| crystal | symmetry | theory | remark | calculated bandgap energy [eV] |
|---|---|---|---|---|
| tetragonal AgAlPo2 | #122 | HSE06 | - | 0.58 |
| tetragonal K2F3 | #139 | G0W0 with spin-orbit coupling | - | 5.37 |
| monoclinic Ba(N3)Br | #11 | HSE06 | - | 5.20 |
| orthorhombic praseodymium gallate | #62 | HSE06 | 4f levels left out | 5.52 |
| monoclinic lead cyanamide | #12 | HSE06 | - | 2.24 |
| scheelite-type yttrium arsenate | - | HSE06 | - | 6.23 |
| tetragonal Cs2RbKCl4 | #123 | r2SCAN+rVV10 | - | 5.89 |
| orthorhombic TlAgTe | #62 | HSE06 with spin-orbit coupling | - | 0.84 |